Simulation summary

IrAl (space group Pm-3m), randomly placed Cl atoms on Ir sites, 6.1 per 100 lattice sites, or 12% of the Ir sites by DFT-PBEsol (remark: many defects may have changed form on relaxing; not fully relaxed) => typical nearest-neighbour Cl–Cl separation 2.77 Å, typical nearest-neighbor distance from Cl to Ir 2.50 Å, typical nearest-neighbor distance from Cl to Al 2.31 Å, typical nearest-neighbour Ir–Ir separation 2.96 Å, typical nearest-neighbor distance from Ir to Al 2.53 Å, typical nearest-neighbour Al–Al separation 2.91 Å